| Formula | Space group | System | Functional | Remark | Result |
|---|---|---|---|---|---|
| In2Ga2P3As | Pm | Pb substituting for In (site 1 of 4), 1 in 8 | r2SCAN+rVV10 | doubtful | total spin moment per cell 0.185 μ_B; maximum atom-resolved spin moment 0.035 μ_B |
| Ti5Si3 | P63/mcm | Cr substituting for Ti (15-fold site), 1 in 20 | DFT (PBEsol) | doubtful | total spin moment per cell 1.604 μ_B |
| RbNbOBr₄ | C2 | strontium atom occupying a rubidium lattice site, 1 out of 4 | r2SCAN+rVV10 | - | total spin moment per cell 1 μ_B; maximum atom-resolved spin moment 0.231 μ_B |
| Cr2GaSe4 | Fd-3m | neutral Ga vacancy, 28-atom cell | HISS | - | total spin moment per cell 24.89 μ_B; maximum atom-resolved spin moment 3.249 μ_B |
| zincblende MgSe | - | rhodium atom occupying a magnesium lattice site, 6.25% Rh-doped | MGGAC | - | total spin moment per cell 3.001 μ_B; maximum atom-resolved spin moment 2.085 μ_B |
| K₂Li₂RhO₄ | C2/m | fluorine atom occupying an oxygen lattice site (3-fold site), 1 out of 16 | r2SCAN+D3(BJ) | - | total spin moment per cell 3 μ_B; maximum atom-resolved spin moment 0.560 μ_B |
| Na₂AuCoO₄ | Amm2 | fluorine atom occupying an oxygen lattice site (5-fold site), 1 out of 16 | r2SCAN+rVV10 | not the ground state | total spin moment per cell 9 μ_B; maximum atom-resolved spin moment 2.475 μ_B |
| InGaSe3 | C2/m | Hg substituting for Ga, 1 in 6 | HSE06+D3(BJ) | doubtful | total spin moment per cell 0.250 μ_B; maximum atom-resolved spin moment 0.065 μ_B |